Formula; Symmetry; System; Method; Remark; Result
InGaZnO4; P2/m; Li on Zn's site next to Sn on In's site, with its cations ordered, on the In site with 6 O neighbours at a mean 2.19 Å, net spin 1 μB at charge +1 and 0 μB at charge 0, in a metastable form at charge +1; HSE06; "the pair isn't bound at some charges; the carrier changes its orbital on the way; such barriers missed their lab check, and real ones can be far lower"; classical capture barrier from the configuration-coordinate curves (electron capture at charge +1) 0.48 eV
aqueous cleavage of the Si-Si bond of SiH(OSiH3)(SiH3)-SiH3 (a cluster model of silicon's native oxide) by water (helped by H3PO4); -; 3 additional explicit water molecules, 1 M etchant, associative mechanism; PBE0-D3(BJ)/SMD//B3LYP-D4; "this method missed its lab check; the change with temperature is unreliable"; "log10 of the Eyring rate per bond in s⁻¹ (80 °C, 1 mol/L of etchant) -7.0; log10 of the Eyring rate per bond in s⁻¹ (160 °C, 1 mol/L of etchant) -5.3"
clean (110) surface of GaAs; -; "surface Ga atom (bonded to 3 As, and to N of the adsorbate; 0.2 Å below the adsorbate-free surface's top heavy atom; one of 2 alike) beside intact adsorbed Sn(NMe2)4, 0.74 nm⁻² coverage"; r2SCAN ΔSCF on r2SCAN+rVV10 geometries; "its lab check passed, but had no case like this; partly dissociated, with a bond stretched by over 18%; its calibration, in a metal, may not carry over"; core-level Ga 2p3/2 binding energy (from the vacuum level of the adsorbate-free surface, calibrated to one measured line) 1121.75 eV
monoclinic HfO₂; P2₁/c; C–Mg complex (C_{O}–Mg_{Hf}), charge -1, spin 1/2, on the O site with 3 Hf at a mean 2.08 Å, about C1 symmetry, nucleus: Hf with 6 O at 1.98 to 2.32 Å and 1 C at 2.47 Å, 2.47 Å from the atom with the most spin; DD-PBE0 on HSE06 geometries; this charge is never the stable one; net spin on the atom (in its Voronoi cell) 0.056 electrons
zinc blende GaP; -; N–Si complex (N_{P}–Si_{Ga}), charge -1, atom: Si with 1 N at 1.72 Å, 2 P at 2.41 Å and 1 Ga at 2.48 Å, part of the defect; r2SCAN; -; Bader charge of Si (ground state) 1.55 e
zinc blende SiGe; F-43m; vanadium in an interstitial position, an ordered alloy, charge +1, spin 2, about Td symmetry, nucleus: Ge with 4 Si at 2.40 Å, 6.21 Å from the atom with the most spin, mean of 24 alike; PBEsol on HSE06 geometries; "the ground state is unsure; not a gapped ground state in this method; the isotropic part lacks core polarization"; "isotropic ⁷³Ge hyperfine coupling a -1.22 MHz; axial ⁷³Ge hyperfine coupling b (A∥ = a + 2b) -0.06 MHz"
clean α-quartz SiO₂(0001) with its dangling bonds closed by Si-O-Si linkages; -; reaction ZrCl4 → ZrCl3* + Cl* (dissociative adsorption), periodic cell with a 1.44 nm² cross section; r2SCAN+rVV10; "not checked against measurements; another bond may react more easily; may be largely strain"; reaction energy (from the separated reactants to the product) 3.47 eV
hcp Ru (10-12)[1-210] symmetric tilt grain boundary containing Sb; -; Ru substitutional site, 2.9 Å off the boundary plane, 1 solute/0.69 nm²; r2SCAN; this method missed its lab check; segregation energy from a substitutional site in bulk Ru (negative if bound) -0.25 eV
β-Si₃N₄; -; Al–Si complex (Al_{Si}–Si_{N}), 3-coordinate N site, mean N–Si bond length 1.73 Å, spin-only moments 1 μB (charge +3) and 0 μB (charge +2), charge +3 in a higher-lying local minimum; r2SCAN; "it has rearranged away from the named sites; one charge is never the lowest (negative U); one charge would lose its carrier to a band; such values missed their lab check"; "effective phonon energy (charge +3, along the +3/+2 configuration coordinate) 49 meV; relaxation energy (charge +2, from the geometry of charge +3) 0.87 eV; Huang Rhys factor (charge +2, from the geometry of charge +3) 14; effective phonon energy (charge +2, along the +3/+2 configuration coordinate) 55 meV; emission width at 0 K (electron capture at charge +3) 0.60 eV"
α-quartz GeO₂; P3₁21; Hf–N complex (Hf_{Ge}–N_{O}), lowest formation energy configuration for each q; r2SCAN; "the pair may not be bound; its two charges lie on unlike sites or axes; not checked against measurements"; "transition level above valence band (0/-1) 2.72 eV; pressure coefficient of the transition level's height above the valence band (0/-1) 5 meV/GPa; pressure coefficient of the transition level's depth below the conduction band (0/-1) 37 meV/GPa"
gas-phase dissociative electron attachment e⁻ + SbH2(OtBu) → SbH(OtBu)⁻ + H; -; -; PBE0-D3(BJ)//ωB97X-D3(BJ); not checked against measurements; thermochemical threshold energy at 0 K 1.40 eV
bulk InSb (F-43m) in which 3.12% of the antimony sites are occupied by phosphorus (impurity density 4.5×10²⁰ cm⁻³); -; periodic dopants (q = 0), undoped r2SCAN+rVV10 cell; r2SCAN; not checked against measurements; "mean linear lattice strain if the cell were freed -0.308 %; linear lattice strain per dopant density -6.84 Å³; computed change in the band gap from the dopants' lattice strain alone 0.056 eV"
RhCl₃* ⟶ RhCl₂* + Cl* on a 8.2 nm⁻² I-precovered, Si-terminated RhSi(011) surface (MnP type, b < a < c); -; simulation cell of 1.58 nm² in the surface plane; rev-vdW-DF2; "this method missed its lab check on clean surfaces' barriers; the saddle has no imaginary mode on a rigid slab"; "energy of the transition state relative to the gas-phase reactant -2.12 eV; energy of the transition state less that on the clean surface, both relative to the gas 2.29 eV"
gaseous CoCp(CO)(OH2); -; name: aqua(carbonyl)(cyclopentadienyl)cobalt; G0W0@ωB97X-D3(BJ)//ωB97X-D3(BJ); "not checked against measurements; a ground state's spin is unsure"; "binding energy of occupied level 13 (counted from the highest, with levels of like energy grouped) 13.0 eV; binding energy of occupied level 14 (counted from the highest, with levels of like energy grouped) 13.3 eV; binding energy of occupied level 15 (counted from the highest, with levels of like energy grouped) 13.3 eV; binding energy of occupied level 16 (counted from the highest, with levels of like energy grouped) 13.5 eV; binding energy of occupied level 17 (counted from the highest, with levels of like energy grouped) 13.8 eV; binding energy of occupied level 18 (counted from the highest, with levels of like energy grouped) 15.1 eV"
diamond (C); -; Re at a substitutional site (Re_{C}), N↑ − N↓ equivalent to 2 μB at q = +1 and 1 μB at q = 0; HISS; such values missed their lab check; "emission width at 0 K (electron capture at charge +1) 0.14 eV; emission width at 0 K (hole capture at charge 0) 0.13 eV"
amorphous In-Ga-Zn oxide (In:Ga:Zn = 3:1:1); -; O atom (bonded to 3 In at 2.07 to 2.10 Å), defect-free, quenched sample 5; r2SCAN; "such values missed their lab check; a learned potential made the glass"; "quadrupole coupling C_Q of ¹⁷O 3.91 MHz; field-gradient asymmetry η 0.50"
breaking of the Si-O bond of Si(NH₂)₂(OH)-OSiH₃ by HF together with H₃PO₄ in water (silicon oxynitride cluster model); -; 3 extra explicit H2O, [preassociated etchant] = 1 M, associative mechanism; LC-ωPBE-D3(BJ)/SMD//B3LYP-D4; "this method missed its lab check; the change with temperature is unreliable; probably overstates the barrier, as another protonated group would leave first"; "log10 of the Eyring rate per bond in s⁻¹ (80 °C, 1 mol/L of preassociated etchant) 2.3; log10 of the Eyring rate per bond in s⁻¹ (160 °C, 1 mol/L of preassociated etchant) 4.2"
4H-SiC; P6₃mc; Cl–P complex (Cl_{C}–P_{Si}), lowest formation energy configuration for each q; HSE06; not checked against measurements; "change in formation energy at a hydrostatic volume change of -1.5% (charge +1, Fermi level at the valence band top) 247 meV; change in formation energy at a hydrostatic volume change of +1.5% (charge +1, Fermi level at the valence band top) -245 meV; change in formation energy at -2% biaxial strain in the (001) plane (charge +1, Fermi level at the valence band top) 500 meV; change in formation energy at -1% strain under uniaxial stress along [100] in the most favourable orientation (charge +1, Fermi level at the valence band top) 137 meV; change in formation energy at +1% strain under uniaxial stress along [100] in the most favourable orientation (charge +1, Fermi level at the valence band top) -68 meV"
Si–O bond cleavage in Si(OH)F₂-OSi(OH)₃ (a cluster model of SiO₂) by aqueous F⁻ in the presence of NH₄⁺; -; 3 extra explicit H2O, [preassociated etchant] = 1 M, associative mechanism; ωB97M-V/SMD//B3LYP-D4; this method missed its lab check; "electronic energy of the reactant complex relative to the separated reactants -78.0 kJ/mol; electronic energy of the first transition state relative to the separated reactants (Si-F forms) -60.7 kJ/mol; electronic energy of the first intermediate relative to the separated reactants (adduct) -104.1 kJ/mol; electronic energy of the second transition state relative to the separated reactants (Si-O forms) -69.4 kJ/mol; electronic energy of the second intermediate relative to the separated reactants (adduct) -86.7 kJ/mol; electronic energy of the third transition state relative to the separated reactants (3 H transfers) -39.6 kJ/mol"
bare Ta(110) slab; -; "C atom (in CO; bonded to O, and to 4 Ta of the surface) of the adsorbed product of the step W(CO)5* → W(CO)4* + CO* (earlier: W(CO)6 dissociates at its bond to CO), 0.81 nm⁻² coverage"; r2SCAN ΔSCF on r2SCAN+rVV10 geometries; "its lab check passed, but had no case like this; the product may have lower forms"; core-level C 1s binding energy (from the Fermi level, calibrated to one measured line) 284.05 eV
the reaction PF2O* → PFO* + F* on Rh(100); -; -; optB88-vdW//rev-vdW-DF2; not checked against measurements; reaction energy (each species adsorbed separately) 0.10 eV
polar orthorhombic (Pca21) Hf₀.₅Zr₀.₅O₂ with Mg on 3.12% of the cation sites and W on 3.12% of the cation sites; -; zero stress, single Hf₁₅Zr₁₅MgWO₆₄ SQS cell, homogeneous polarization switching with polar and spacer layers interchanged; r2SCAN; "not checked against measurements; another path to the same state is lower"; switching barrier 49.0 meV per formula unit
reaction Co(CH3CH(CH2)CH3)(tmeda)Cl* → Co(tmeda)Cl* + CH3CH(CH2)CH3* on Al/Co-terminated CoAl(110); -; tmeda: tetramethylethylenediamine; harmonic transition-state theory on r2SCAN+rVV10//rev-vdW-DF2; "the same calculation in rev-vdW-DF2 missed its lab check on barriers; the energy of spin polarization is rev-vdW-DF2's; may be too high, as its change with spin is borrowed; no saddle was found on the path; the slab's lower magnetic state isn't used; further bonds break past the saddle"; log10 of the backward rate constant in s⁻¹ (300 °C, per site at unit coverages) 5.9
initially bare Si(100), with buckled dimers (p(2×2)), after adsorbing 10.2 S per nm²; -; 1.18 nm² cell; HSE06//r2SCAN+rVV10; "a rebuilt layer, which a real surface needn't reach; r2SCAN+rVV10 missed its lab check on level shifts"; "highest occupied level of the slab's upper half (relative to vacuum) -6.22 eV; lowest unoccupied level of the slab's upper half (relative to vacuum) -4.66 eV"
Al₂SbAs; P-4m2; Rh at the Al position (Rh_{Al}), ordered alloy, chemical potentials referenced to the elemental phases; r2SCAN+rVV10 with HSE06 band edges; not checked against measurements; "formation energy with Fermi level in mid gap 1.71 eV; most stable charge with Fermi level in mid gap 0.00 e"
SnSe₂-supported ZrSSe layer (Se-Zr-S bottom to top) in AbC BcA registry; -; atomic planes listed from the bottom, A/B/C for anions, layers strained to share one in-plane unit cell; r2SCAN+rVV10; not checked against measurements; "energy relative to AbC AbC stacking 14.31 meV per unit cell; interlayer spacing between the facing atomic planes 3.197 Å; electrostatic potential step (vacuum above minus below) 127.9 mV; interlayer shear mode of rigid layers 13.0 cm-1; interlayer breathing mode of rigid layers 29.9 cm-1; electron transfer from the lower layer to the upper -1.21 ×10¹² cm⁻²"
clean (111) surface of Cu₂O; -; "surface O atom (bonded to 3 Cu, and to Si of the adsorbate; level with the adsorbate-free surface's top heavy atom) beside reacted SiMe3Cl (split into C3H9Si (on Cu and O) and Cl (on Cu)), 0.81 nm⁻² coverage"; r2SCAN ΔSCF on r2SCAN+rVV10 geometries; "its lab check passed, but had no case like this; another termination may be more stable; the surface is metastable, as it has a lower form; includes a rearrangement of the slab; other products may be lower"; "core-level O 1s binding energy (from the vacuum level of the adsorbate-free surface, calibrated to one measured line) 536.94 eV; core-level O 1s binding-energy shift (relative to the substrate's own line) 1.21 eV; initial-state part of the O 1s shift (relative to the substrate's own line) 0.48 eV; final-state (screening) part of the O 1s shift (relative to the substrate's own line) 0.73 eV"
unsupported (01-11) film of hexagonal (P-3m1) La₂O₃, 6 cation layers thick; -; hkl for a 3.9 × 3.9 × 6.1 Å cell, 2×1 in-plane cell, +8 H₂O per face per 55 Å²; r2SCAN+rVV10; not checked against measurements; "mean bond length of O bound to 3 cations (at the surface) 2.31 Å; mean Bader charge of O bound to 3 cations (at the surface) -1.31 e; mean bond length of O bound to 4 cations (at the surface) 2.44 Å; mean Bader charge of O bound to 4 cations (at the surface) -1.36 e; mean bond length of OH bound to 2 cations (at the surface) 2.62 Å; mean Bader charge of OH bound to 2 cations (at the surface) -0.74 e"
surface obtained by adding 4.4 Br atoms per nm² to bare Al(110); -; recoil ejection of AlBr from the surface, COM kick to AlBr along the outward normal, 7 Al-Al bonds to slab, group's Al at depth 2.31 Å from topmost atom, A_cell = 0.90 nm², T = 0 K; RPBE on r2SCAN geometries; the same calculation in r2SCAN missed its lab check on differences between elements' cohesive energies; frozen-atom removal energy (to take neutral AlBr far away with every atom frozen) 1.81 eV
amorphous In-Ga-Zn-O (In:Ga:Zn = 1:3:6); -; "Ga atom (bonded to 4 O; 3.07 Å from the defect) (the lower in coupling of 2 such) at an O vacancy (charge +2; the missing O was bonded to 1 Ga and 2 Zn; nearest metals Zn at 2.3 Å, Zn at 2.4 Å, Zn at 2.9 Å, Ga at 3.0 Å and Ga at 3.1 Å)"; r2SCAN; "such values missed their lab check; a learned potential made the glass; includes a lasting rearrangement of the glass"; "quadrupole coupling C_Q of ⁷¹Ga -17.6 MHz; field-gradient asymmetry η 0.21"
NbSi2; P6222; P migration by the interstitial mechanism, on the way P takes a site of Si and pushes that atom out, in the fastest direction, along [001], under 1 bar each of PH3 and H2, as if the solution stayed dilute and no compound formed; PBEsol + harmonic transition-state theory on rescaled r2SCAN geometries and vibrations; "not checked against measurements; one saddle of the network is mostly a move of host atoms, with an assumed prefactor"; "log10 of the permeability in atoms/(m s) (100 °C) -24.4; log10 of the permeability in atoms/(m s) (400 °C) -3.5; log10 of the permeability in atoms/(m s) (800 °C) 6.3"
IrAl; Pm-3m; vacancy-mediated migration of Mg, on the Al sublattice, in a pair with one Al vacancy; r2SCAN; "this method missed its lab check; the ideal crystal is unstable in this method"; activation energy of diffusion at a fixed vacancy concentration 2.92 eV